First-principles data

Zr₂TiAl₃ (space group P6₃/mmc, no. 194) | DFT (r2SCAN) | lattice constant a 5.414 Å | lattice constant c 8.700 Å
Sc₃Cu (space group Immm, no. 71) | DFT (r2SCAN) | lattice constant a 3.372 Å | lattice constant b 4.827 Å | lattice constant c 10.22 Å | density 3.960 g/cm³ | mean distance to the nearest neighbour 2.770 Å | shortest distance between two atoms 2.712 Å
Ba₂Bi₂Se₅ (space group P3̄m1, no. 164) | r2SCAN+D3(BJ) | lattice constant a 4.377 Å | lattice constant c 17.29 Å
Cu₂InBSe₄ (space group I4̄, no. 82) | DFT (r2SCAN) | lattice constant a 5.513 Å | lattice constant c 10.84 Å
Y4Se3S (space group Pm-3m) | DFT (r2SCAN) | lattice constant a 5.705 Å
Pt5Ni6 (space group P1) | DFT-PBEsol | lattice constant a 4.508 Å | lattice constant b 5.872 Å | lattice constant c 5.889 Å
alpha-zinc phosphide, tellurium replacing zinc (Te_Zn) (site 2 of 3), 1-in-24 replacement | hybrid DFT (HSE06) | lattice constant a 8.081 Å | lattice constant c 11.76 Å | mean distance from the doped site to its 4 nearest neighbours 2.641 Å | change in volume per atom 2.467 %
ilmenite-type MgGeO3 (space group R-3), Pt substituting for Mg, 1 in 8 | DFT (r2SCAN) | lattice constant a 4.968 Å | lattice constant c 13.91 Å | mean distance from the doped site to its 6 nearest neighbours 2.218 Å | change in volume per atom 2.320 %
Mg₂CuInS₄ (space group I4̄2m, no. 121), manganese replacing copper (Mn_Cu), 1-in-4 replacement | DFT (r2SCAN) | lattice constant a 5.651 Å | lattice constant c 11.21 Å | mean distance from the doped site to its 4 nearest neighbours 2.401 Å | change in volume per atom 1.935 %
Sc₄RuCu₂Zn (space group R3̄m, no. 166) | DFT (r2SCAN) | lattice constant a 4.595 Å | lattice constant c 22.53 Å
ordered Ge₀.₇₅Si₀.₂₅ (space group R3̄, no. 148), arsenic replacing silicon (As_Si), 1-in-16 replacement | DFT (r2SCAN) | lattice constant a 9.729 Å | lattice constant c 5.985 Å | mean distance from the doped site to its 4 nearest neighbours 2.504 Å | change in volume per atom 0.469 %
monoclinic Ba₂BiTaO₆, arsenic replacing bismuth (As_Bi), 1-in-4 replacement | DFT (r2SCAN) | lattice constant a 10.57 Å | lattice constant b 6.055 Å | lattice constant c 6.097 Å | mean distance from the doped site to its 6 nearest neighbours 2.347 Å | change in volume per atom 0.314 %
Rh₅Al (space group Cmmm, no. 65) | DFT (r2SCAN) | lattice constant a 3.791 Å | lattice constant b 11.45 Å | lattice constant c 3.788 Å
CuCr₂Se₄ (space group I4₁/amd, no. 141), gallium replacing copper (Ga_Cu), 1-in-4 replacement | DFT-PBEsol | lattice constant a 7.283 Å | lattice constant c 10.29 Å | mean distance from the doped site to its 4 nearest neighbours 2.421 Å | change in volume per atom 2.199 %
HfNb₂Al₂ (space group P4/mbm, no. 127), mercury replacing aluminum (Hg_Al), 1-in-12 replacement | DFT (r2SCAN) | lattice constant a 7.211 Å | lattice constant c 3.467 Å | mean distance from the doped site to its 9 nearest neighbours 2.820 Å | change in volume per atom 1.069 %
titanium disulfide (TiS₂) (space group R3m, no. 160) | r2SCAN+D3(BJ) | lattice constant a 3.329 Å | lattice constant c 17.92 Å | density 3.243 g/cm³ | mean distance to the nearest neighbour 2.434 Å | mean spacing of the layers 5.973 Å [measured: TiS2 (P-3m1): density = 3.22 g/cm³ (293 K)]
In₃Se (space group R3̄m, no. 166) | DFT-PBEsol | lattice constant a 3.911 Å | lattice constant c 23.47 Å | density 6.785 g/cm³ | mean distance to the nearest neighbour 2.939 Å | shortest distance between two atoms 2.888 Å
SnTiF₆ (space group C2/c, no. 15) | DFT (r2SCAN) | lattice constant a 9.757 Å | lattice constant b 5.016 Å | lattice constant c 9.918 Å
Pd₅AuAl₆ (space group P2/m, no. 10), silver replacing palladium (Ag_Pd) (site 2 of 3), 1-in-20 replacement | DFT (r2SCAN) | lattice constant a 4.350 Å | lattice constant b 6.141 Å | lattice constant c 6.873 Å | mean distance from the doped site to its 8 nearest neighbours 2.703 Å | change in volume per atom 0.468 %
wurtsalt ZnZrN₂, germanium replacing nitrogen (Ge_N) (6-fold site), 1-in-18 replacement | hybrid DFT (HSE06) | lattice constant a 3.320 Å | lattice constant c 5.294 Å | mean distance from the doped site to its 6 nearest neighbours 2.536 Å | change in volume per atom 3.163 %
triple perovskite barium cobalt tantalate, tungsten replacing tantalum (W_Ta), 1-in-4 replacement | DFT (r2SCAN) | lattice constant a 5.767 Å | lattice constant c 7.105 Å | mean distance from the doped site to its 6 nearest neighbours 1.952 Å | change in volume per atom -0.247 %
CsCl-type ruthenium monosilicide, rhenium replacing silicon (Re_Si), 1-in-16 replacement | DFT (r2SCAN) | lattice constant a 2.929 Å | mean distance from the doped site to its 8 nearest neighbours 2.584 Å | change in volume per atom 1.534 %
Ag₅Sn (space group C2/m, no. 12) | DFT (r2SCAN) | lattice constant a 5.120 Å | lattice constant b 8.873 Å | lattice constant c 5.117 Å | density 9.964 g/cm³ | mean distance to the nearest neighbour 2.945 Å | β of the conventional cell 109.4 °
Ca₄IrO₆ (space group R3̄c, no. 167), vanadium replacing iridium, 1-in-4 replacement | DFT (r2SCAN) | lattice constant a 9.278 Å | lattice constant c 11.16 Å | mean distance from the doped site to its 6 nearest neighbours 1.896 Å | change in volume per atom -0.754 %